Simulation summary

niobium pentoxide (space group C2/m); DFT (PBE); ΔHf -2.60 eV atom⁻¹; vs experiment: Nb2O5 (phase not stated): formation enthalpy -1901 kJ/mol, or -2.815 eV/atom (298 K)
Gd₆Ag₂₃Ge (space group Fm3̄m); PBE+U; ΔHf -0.21 eV atom⁻¹
Cu₂AuAl (space group Fm3̄m); DFT (PBEsol); ΔHf -0.20 eV atom⁻¹
Co2CuAl (space group P-6m2); WC; ΔHf 0.02 eV atom⁻¹
TaNbMo2 (space group Pmmm); LAK; ΔHf -0.08 eV atom⁻¹
K₃TaNb₂O₉ (space group Amm2); DFT (PBEsol); ΔHf -2.68 eV atom⁻¹
lead fluoride (space group Fm3̄m); DFT (PBE); ΔHf -2.42 eV atom⁻¹; vs experiment: formation enthalpy -676.13 kJ/mol (beta)
Pt₂ZrGeN₄ (space group Cm); optB88-vdW; ΔHf 0.10 eV atom⁻¹
TlAl2 (space group P-3m1); DFT (PBEsol); ΔHf 0.23 eV atom⁻¹
Mg₃GaN (space group Pm3̄m); DFT (PBE); ΔHf -0.45 eV atom⁻¹
HfSiC₂ (space group P3m1); SevenNet-0 (machine-learned potential); ΔHf -0.20 eV atom⁻¹
MgHg5Se3Te3 (space group P3m1); PET-OMat-S (machine-learned potential); ΔHf -0.32 eV atom⁻¹